DFT results

Compound  Symmetry  System  Functional  Remark  Surface energy per unit area [J/m2]
Mg2Si5As8  P-4  (111) surface  r2SCAN  -  0.53
Ge2As3P  Pmm2  (101) surface plane  r2SCAN  may be polar  0.38
AgCdSbSe4  I-4  (101) surface plane  r²SCAN+rVV10  -  0.42
Tl2PbBi2  I4mm  (105) surface  r²SCAN+rVV10  -  0.37
Nb19Ge5  P2/m  (012) surface plane  r2SCAN  -  2.21
NaNiIO6  P312  (0001) surface plane, no spin  r²SCAN+U  -  1.61
CsAu3  R-3m  (10-14) surface plane  r²SCAN+rVV10  -  0.60
RuSi2  Cmce  (110) surface plane  r2SCAN  -  1.60
HgCd3  Pm-3m  (221) surface plane  r2SCAN  -  0.43
Sr3WO6  P2_1/c  (101) surface plane  r2SCAN  -  1.03
Rb2GaAlSn4  P21  (101) surface  r2SCAN  -  0.36
Ca3As2O6  P2_1/c  (010) surface plane  r2SCAN  -  0.32
HfTa8MoGa2  Cccm  (120) surface plane  r2SCAN  -  2.51
CuSiP  R3m  (01-15) surface plane  r2SCAN  may be polar  0.67
K3NaMg2Si2O8  Pca21  (101) surface  r²SCAN+rVV10  may be polar  1.03
La14Ti12O45  P312  (10-11) surface plane  r2SCAN  -  1.10